DFT results

Calculations on the reaction Hf-O + NH3 → Hf-NH2 + H-O of one molecule with one Hf-O bond in non-crystalline HfAl2O5 (at one 3.89 Å bond picked for a low transition state, with the attacked Hf bonded to 6 O, and the leaving O to 1 Al and 2 Hf at angles of 64°, 67° and 134° to the bond, in the product) with r2SCAN+rVV10 (remark: a learned potential made the glass; other bonds change too; the attacked bond doesn't fully break) yield a Bader charge of the attacked Hf of 2.62 e, a Bader charge of the leaving O of -1.43 e, a Bader charge of the molecule's N of -1.45 e and a Bader charge of the transferred H of 0.62 e.